B2GP-PLYP-D3(BJ)//ωB97X-D3(BJ) run on gas-phase dissociation TeMeCl → TeCl + CH3 (remark: not checked against measurements) finished: bond dissociation energy at 0 K = 2.17 eV
LDA on r²SCAN geometries run on cubic beryllium selenide (BeSe) (space group F-43m), twinned slab bounded by two (111) twin boundaries three interplanar spacings apart, both boundaries taken together finished: step in an electron's potential energy across the fault (going towards the cation face) = -0.022 eV
r²SCAN+rVV10 with PBEsol's Born charges and ε∞ run on (001)-oriented TiO2/HfO2 superlattice in the rutile structure, 3 and 1 cation planes in turn, stress-free, space group Imma, the ideal rutile cell's axes a ≤ b, single domain at 0 K and fixed strain (remark: this method missed its lab check; undoped rutile TiO2 comes out much too soft) finished: permittivity between fields of ±1 MV/cm (normal to the layers) = 192, polarization induced by 1 MV/cm (normal to the layers) = 16.94 μC/cm², energy density stored at 1 MV/cm (normal to the layers) = 7.32 J/cm³
r²SCAN+rVV10//rev-vdW-DF2 run on CH2N* → CH2* + N* on the Al-terminated θ-CuAl2(001) surface (remark: not checked against measurements) finished: reaction energy (each species adsorbed separately) = -1.10 eV
RPBE on rescaled r²SCAN geometries run on cubic titanium mononitride (TiN) (space group Fm-3m), unsupported 2.99-nm-thick nanosheet with (110) faces, made, thickness of 20 atomic planes (remark: not checked against measurements) finished: excess energy over the bulk crystal (0 K) = 0.095 eV/atom, excess energy per nominal surface area (0 K) = 2.36 J/m²
ωB97X-D3(BJ) run on gas-phase ligand exchange GeCl4 + Al(N(CH3)2)3 → GeCl3N(CH3)2 + Al(N(CH3)2)2Cl finished: Ge-Cl distance (reacting bond in the first reactant) = 2.11 Å, Ge-Cl Mayer bond order (reacting bond in the first reactant) = 1.12, Hirshfeld charge on the Ge in the first reactant = 0.42 e, Al-N distance (reacting bond in the second reactant) = 1.78 Å, Al-N Mayer bond order (reacting bond in the second reactant) = 1.11, Hirshfeld charge on the Al in the second reactant = 0.58 e
r²SCAN run on amorphous InGaZnO4 (cooled at 3 K/ps), Ga atom (bonded to 4 O; 3.20 Å from the defect) at an O vacancy holding one H (charge +1; as H on metal; the missing O was bonded to 1 Ga and 3 Zn; nearest metals Ga at 1.8 Å, Zn at 1.9 Å, Zn at 2.9 Å, Zn at 3.1 Å and Ga at 3.3 Å) (remark: such values missed their lab check; a learned potential made the glass; includes a lasting rearrangement of the glass) finished: quadrupole coupling C_Q of ⁷¹Ga = 30.2 MHz, field-gradient asymmetry η = 0.60
r²SCAN + transition-state theory with a kT/h prefactor run on unsaturated bond on a Si atom bonded to three other Si atoms, close to the interface of SiO2 on Si(001), model 3, 0.8 Å into the Si from interface 2, total charge -1, reaction: Si-H + H in a bond of the channel → bare Si + H2 (remark: one path at one site in one model; the bonds that change differ from those named; the products have a lower arrangement; the same calculation in HSE06 missed its lab check) finished: log10 of the zero-point-corrected reverse rate per second (at 125 °C) = 8.7, log10 of the zero-point-corrected reverse rate per second (at 400 °C) = 10.6
PBE0-D3(BJ)//ωB97X-D3(BJ) run on gaseous MnH2, name: manganese dihydride (remark: not checked against measurements) finished: vertical ionization energy = 9.59 eV, adiabatic ionization energy (the cation is rearranged) = 8.31 eV, vertical electron affinity = 0.39 eV, adiabatic electron affinity = 0.40 eV, anion vertical detachment energy = 0.39 eV
binary-encounter-Bethe (BEB) theory on Hartree-Fock orbitals with an ωB97M-V threshold run on gaseous WO2(NH2)2, name: diamidodioxotungsten (remark: not checked against measurements; Hartree-Fock's electronic state may differ from DFT's) finished: peak total electron-impact ionization cross section = 11.2 Å², electron energy at the peak of the ionization cross section = 90 eV
transition-state theory on r²SCAN+rVV10 run on amorphous phase of Hf2Si2O5N2, reaction Hf-N + NH3 → Hf-NH2 + H-N of one molecule with one Hf-N bond, at one 2.01 Å bond picked for a low transition state and for a low product, with the attacked Hf bonded to 4 O and 2 N, and the leaving N to 2 Si and 1 Hf at angles of 121° and 138° to the bond (remark: not checked against measurements; a learned potential made the glass; other bonds change too; may be several orders of magnitude too high; the search is unsure in glasses with a metal; includes the molecule's move from another atom, where it may react more easily; rough, as the saddle's unstable mode wasn't resolved; the attacked bond doesn't fully break; a higher saddle may lie on the way; no tunnelling or back reaction) finished: log10 of the rate constant in s⁻¹ (once the molecule is beside the bond, 25 °C) = -5.9
HSE06-D3(BJ)//r²SCAN+rVV10 with a ωB97M-V cluster correction run on hydrogen-terminated Si(001)-2×1 surface, reaction GeCl2(g) + H* → GeHCl2* (insertion in a surface bond) at a surface Ge atom next to Si, calculated in a cell of 2.36 square nanometers (remark: not checked against measurements) finished: adsorption energy before reaction (negative if bound) = -0.62 eV, reaction energy (from the separated reactants to the product) = -1.08 eV
HSE06 run on nitrogen substituting for oxygen in amorphous indium gallium oxide with In:Ga = 3:1, fourfold O site in the pristine host, with Ga at 1.97 Å and In at 2.12, 2.19 and 2.32 Å (remark: a learned potential made the glass; not checked against measurements, and a related check on crystals missed; a single hole may be bound too weakly; one site in one model) finished: effective correlation energy U = 0.07 eV
r²SCAN run on SiO2 (space group P3121), α-quartz structure, in shear on (01-11) along [-12-1-3], other stresses relaxed (remark: the indices depend on the axes' setting, which may be turned 180° about c from the usual one) finished: distance between the Si-O neighbours that the load stretches most (at 0% shear strain) = 1.617 Å, distance between the Si-O neighbours that the load stretches most (at 1.4% shear strain) = 1.616 Å, distance between the Si-O neighbours that the load stretches most (at 3.5% shear strain) = 1.616 Å, distance between the Si-O neighbours that the load stretches most (at 7% shear strain) = 1.615 Å, distance between the Si-O neighbours that the load stretches most (at 10.5% shear strain) = 1.615 Å, distance between the Si-O neighbours that the load stretches most (at 14% shear strain) = 1.616 Å
harmonic transition-state theory on RPBE//rev-vdW-DF2 run on O-transfer step from adsorbed CF3C(O)CC(O)CF2O to the Cu(111) surface, CF3C(O)CC(O)CF2O* → CF2C(O)CC(CF3)O* + O* finished: log10 of the forward rate constant in s⁻¹ (200 °C) = -1.7, log10 of the forward rate constant in s⁻¹ (300 °C) = 0.9, log10 of the forward rate constant in s⁻¹ (400 °C) = 2.7, log10 of the backward rate constant in s⁻¹ (300 °C, per site at unit coverages) = 11.0
PBE0-D3(BJ)//ωB97X-D3(BJ) run on splitting of a free GeO(OH)2 molecule into neutral Ge(OH)2 and O fragments (remark: not checked against measurements) finished: bond dissociation energy at 0 K = 3.39 eV
ωB97M-V//ωB97X-D3(BJ) run on reaction BBr2⁺(g) → BBr(g) + Br⁺(g) (remark: not checked against measurements) finished: dissociation energy at 0 K = 7.32 eV
RPBE + transition-state theory with r²SCAN vibrations run on Al3Ti (space group I4/mmm), interstitial Ti, D022 structure (remark: the same calculation in r2SCAN missed its lab check on diffusion in compounds; its lowest form is Ti on Al's site plus Al interstitial) finished: log10 of the defect's own diffusion coefficient in cm²/s at 300 °C (along c) = -17.1
r²SCAN+rVV10 run on pristine Ru(0001), reaction Ru(dmbd)(CO)3 → C9H9O3Ru* + H* (by C-H scission; Ru(dmbd)(CO)3 = tricarbonyl(2,3-dimethylbutadiene)ruthenium) at a full inhibitor layer of ethanol (bound by EtOH → C2H5O* + ½ H2; 5.7 per nm²), less one molecule per cell,, cell footprint 1.57 nm² (remark: not checked against measurements; the inhibitors move aside, over an unknown barrier) finished: reaction energy (from the separated reactants to the adsorbed products) = 0.22 eV
r²SCAN+rVV10 run on amorphous HfO2 with 6.7 OH per nm², after adsorbing 3.3 HF per nm², 1.20 nm² cell (remark: a rebuilt layer, which a real surface needn't reach; from a provisional projection; one patch of a glass that a learned potential made) finished: mean ICOHP of the intact back bonds to O before the modification (surface Hf bonded to 1 F of the added atoms) = -4.78 eV, mean ICOHP of the intact back bonds to O after the modification (surface Hf bonded to 1 F of the added atoms) = -4.94 eV
r²SCAN run on oxygen vacancy (V_O) close to the interface between amorphous ZrO2 and amorphous SiO2, 0.3 Å into the amorphous ZrO2 from interface 1, total charge +1, reaction: H in the O vacancy → the vacancy + H on a nearby anion (remark: one path at one site in one model; may include a change elsewhere in the stack; only H's modes are counted; not checked against measurements) finished: zero-point correction to the forward barrier (with hydrogen) = -0.081 eV, zero-point correction to the forward barrier (with deuterium) = -0.057 eV, zero-point correction to the reverse barrier (with hydrogen) = -0.129 eV, zero-point correction to the reverse barrier (with deuterium) = -0.091 eV, zero-point correction to the reaction energy (with hydrogen) = 0.048 eV, zero-point correction to the reaction energy (with deuterium) = 0.034 eV
LAK on r²SCAN geometries run on Bi-substituted 3C-SiC (F-43m) at a doping level of 3.0×10²¹ atoms/cm³ (6.25% of C lattice positions), periodic neutral impurities, r2SCAN lattice of the undoped host, spin-orbit coupling neglected (remark: the same calculation in HSE06 missed its lab check; the mass is rough, as the band is strongly mixed) finished: optical effective mass of the electrons = 0.386 m_e, unscreened plasma energy = 3.29 eV
PBE0-D3(BJ) run on gaseous Fe(CO)4(N2) finished: shortest Fe-C distance (centre to ligand) = 1.770 Å, longest Fe-C distance (centre to ligand) = 1.797 Å, Fe-N distance (centre to ligand) = 1.877 Å, intrinsic atomic orbital charge on the central Fe = 0.53 e, Bader charge on the central Fe = 0.78 e
PBEsol ΔSCF on r²SCAN+rVV10 geometries run on clean (010)-oriented NiSi surface (Pnma convention, b shorter than a and c), C atom (in C2H5Zn; bonded to 2 H, C and Zn, and to Ni of the surface) of reacted ZnEt2 (split into C2H5Zn (on Ni and Si) and C2H5 (on Si)), adsorption density 0.44 nm⁻² (remark: its lab check passed, but had no case like this; the thin slab distorts; the surface is metastable, as it has a lower form; other products may be lower) finished: core-level C 1s binding energy (from the Fermi level, calibrated to one measured line) = 283.57 eV
RPBE run on orthorhombic titanium disilicide (TiSi2) (space group Cmcm), substitutional B impurity at the Si site, Si (4c), 1NN: Si, 2.51 Å (remark: not checked against measurements) finished: formation energy relative to that of B's most stable site (extreme Ti-rich limit, where a native defect costs no energy) = 0.76 eV, formation energy relative to that of B's most stable site (extreme Si-rich limit, where a native defect costs no energy) = 0.76 eV, formation energy relative to that of B's most stable site (chemical potentials midway between their two extremes) = 0.76 eV
r²SCAN+rVV10 run on H-terminated Si(111) (one H per surface Si atom), etch step (*Si)GeHCl2 + HF(g) + H2O(g) → *SiH + GeHCl2F(g) + H2O(g) (HF breaking the last Ge-Si back bond, with H2O as the proton's relay), computational cell spanning 1.15 nm² in the surface plane (remark: its k-points omit Γ, so the gap may be too wide) finished: lowest unoccupied level of the slab (after the step, with any gaseous product gone, relative to vacuum) = -3.62 eV
r²SCAN+SOC run on tetragonal pentamolybdenum trisilicide (space group I4/mcm) (remark: not checked against measurements) finished: product ρλ of resistivity and mean free path (constant mean free path, along a) = 15.4 ×10⁻¹⁶ Ω m², product ρλ of resistivity and mean free path (constant mean free path, along c) = 18.0 ×10⁻¹⁶ Ω m², product ρλ of resistivity and mean free path (constant mean free path, averaged over directions) = 16.2 ×10⁻¹⁶ Ω m²
rev-vdW-DF2 run on O on an outer site of S in free-standing monolayer TiS3 (remark: a lower bound, as the guest's own compounds aren't counted; not checked against measurements) finished: formation energy when neutral (Ti-rich, with O from O2 gas) = -2.75 eV, formation energy when neutral (S-rich, with O from O2 gas) = -1.37 eV
LDA on r²SCAN+rVV10 geometries run on Ce(Hf) substitutional point defect at the 180° domain wall with (100) wall plane in FE orthorhombic Pca2_1 HfO2, tetragonal order retained and polar layers in registry across the DW, defect charge 0, site (0, 0, 0) of the nonpolar reference cell, 1 defect/51 Å² of DW, DW propagation by intra-tetrahedral O displacement (remark: not checked against measurements; the fixed cell favours places midway through a step; depends on the cell's width) finished: barrier for the wall to step through the defect (easier direction) = 0.084 eV, barrier for the wall to step through the defect (harder direction) = 0.087 eV, highest overall climb for the wall to pass the defect (easier direction) = 0.422 eV, highest overall climb for the wall to pass the defect (harder direction) = 0.425 eV
r²SCAN with HSE06 band edges run on 4H-silicon carbide, Mn interstitial defect, growth conditions chosen to minimise the dopant's formation energy, Mn chemical potential -0.39 eV referenced to the element (remark: a lower state may be missing; an unsure finite-size correction; not checked against measurements) finished: formation energy with Fermi level at valence band top (charge +4) = 3.50 eV, formation energy with Fermi level at valence band top (charge +3) = 2.94 eV
r²SCAN+rVV10 run on polar orthorhombic ZrO2 (space group 29) with cation-site Dy at 12.5% and compensating O vacancies on 3.12% of the O sublattice, no applied stress, random alloy modelled by one Zr28Dy4O62 SQS, single-domain, axis convention: 1 the longest axis, 3 parallel to P on the fluorite-referenced branch (remark: not checked against measurements; a more distorted form of the stress-free polar phase is lower) finished: piezoelectric constant e33 = -1.10 C/m², piezoelectric constant e31 = -0.28 C/m², piezoelectric constant e32 = -1.27 C/m², piezoelectric constant e15 = 0.04 C/m², piezoelectric constant e24 = 0.80 C/m²
HSE06//r²SCAN+rVV10 run on fluorinated α-Al2O3(0001), with 15.3 bridging F per nm², after replacing 0.7 O per nm² by 2 F each, removal of one surface atom as AlF3(g), simulation cell with a 1.37 nm² cross-section parallel to the surface (remark: not checked against measurements; a rebuilt layer, which a real surface needn't reach; an upper bound) finished: removal energy (at the easiest site found, with any ligands taken from the surface) = 3.05 eV